Within HISS, a Si dangling bond (backed by two Si and one O) with added F near the interface of SiO2 on Si0.75Ge0.25(001) strained to Si (0.8 Å into the Si0.75Ge0.25 from interface 2) (remark: one site in one model; shallow levels aren't counted; a lower structure may be missing) is found to have a thermodynamically stable charge state for all Fermi levels in the Si<sub>0.75</sub>Ge<sub>0.25</sub> gap of 0.00 e.
Within TASK, As on Si's site near the interface of pseudomorphic Si0.75Ge0.25 on Si(001) (2.1 Å into the Si0.75Ge0.25 from interface 1, at a site bonded to 4 Si) (remark: one site in one model; shallow levels aren't counted) is found to have a thermodynamically stable charge state for all Fermi levels in the Si<sub>0.75</sub>Ge<sub>0.25</sub> gap of 1 e.